{"formula": "reaction SiH3N(CH3)2* → SiH2N(CH3)2* + H* on Si-terminated IrSi(011) (axes b < a < c) precovered with 2.5 CH2CHCH2 per nm²", "case": "supercell area of 1.57 nm²", "xc": "rev-vdW-DF2", "remark": "this method missed its lab check on clean surfaces' barriers; the layer rearranges into a higher form than its reference, and a lower one may exist; any barrier to entering the layer is left out", "E_TS − E(gas-phase reactant) [eV]": -0.29}
{"formula": "elementary step *SiCl3N(CH3)2 → *SiCl2N(CH3)2 + *Cl on the Ni/Si-terminated (010) facet of NiSi in the cell setting with b < a < c", "xc": "RPBE//rev-vdW-DF2", "E_TS − E(gas-phase reactant) [eV]": 1.20}
{"formula": "Si3H8* → SiH3SiH2SiH2* + H* on Co/Si-terminated CoSi(100) with 3.4 preadsorbed CO per nm²", "case": "supercell area of 1.17 nm²", "xc": "RPBE//rev-vdW-DF2", "remark": "the top lies below the separated reactants or products", "E_TS − E(gas-phase reactant) [eV]": -0.95}
{"formula": "surface reaction SiH3CH3(a) → CH3(a) + SiH3(a) on Si-terminated TaSi2(10-12) with F preadsorbed at 15.7 atoms nm⁻²", "case": "supercell area of 1.53 nm²", "xc": "RPBE//rev-vdW-DF2", "remark": "the layer has a lower arrangement that the search missed; the barrier may be too high, as the path starts above the reactants' lowest state; the surface itself rearranges; counts from the reactant's rearranged layer; the top may be too high, as its layer is in a higher form than the reactant's; the search may have missed a lower arrangement of the layer; may include a further rebuilding of the surface", "E_TS − E(gas-phase reactant) [eV]": 2.59}